First-principles data

1. ordered TiSn0.5Si1.5 [C2221, orthorhombic]: DFT-r2SCAN shear modulus 92 GPa, Young's modulus E 222 GPa
2. ordered Zr0.5Ti0.5B2 [P6/mmm, hexagonal]: r2SCAN+rVV10 shear modulus 254 GPa, Young's modulus E 571 GPa